- monoclinic Ba₂Sc₂Te₅ in C2/m: r2SCAN heat of formation -1.69 eV/atom
- monoclinic ZrTiGe₂N₅ in P2₁/m: r2SCAN heat of formation -0.91 eV/atom
- tetragonal CuRh₂O₄: r2SCAN+U modulus of rigidity 52 GPa, Young modulus 141 GPa
- FeNi3Ge4 in Pm, (101) surface: r2SCAN surface formation energy 1.50 J m-2
- tetragonal Co₈NiPd in P4/m: r2SCAN magnetic moment per atom 1.66 Bohr magnetons per atom
- monoclinic Sc₂SbTe₃ in P2₁/m: r2SCAN+rVV10 average volume per atom 30.1 Å3/atom
- cubic Sc₄₆Ta₁₅Ag₄₇ in Fm3̄m: r2SCAN average volume per atom 19.7 Å3/atom
- tetragonal Ti₂CrZnAl₄ in P4/mmm: PBEsol D_calc 4.57 g/cc, ΔE vs. competing phases 60 meV/atom, electronic density of states at the Fermi level N(EF) 0.44 per eV per atom
- millerite (NiS) in R3m, (12-32) surface: r2SCAN surface formation energy 0.65 J m-2
- triclinic AlSi₅B₂₃ in P1: r2SCAN+rVV10 average volume per atom 9.8 Å3/atom
- BiNi2TiO6 in P1: r2SCAN+U+rVV10 calculated smallest direct gap 1.81 eV
- hexagonal Nb₃SbS₆ in P6̄m2: r2SCAN+rVV10 average volume per atom 20.8 Å3/atom